{"formula": "TiNbIr₂Co₂", "sg": "Amm2", "xc": "RPA@r2SCAN", "mixing enthalpy with respect to P63/mmc NbIrCo and P63/mmc TiIrCo [meV per atom]": -11.00}